m-HfO₂, Lu–W complex (LuHf–WHf), charge +1, atom: Lu with 7 O at 2.13 to 2.35 Å, part of the defect / HSE06 ΔSCF on r2SCAN geometries (remark: such values missed their lab check, which had only other elements) / Lu 4d core-level binding energy shift relative to substitutional Lu on the Hf site in charge state -1 0.61 eV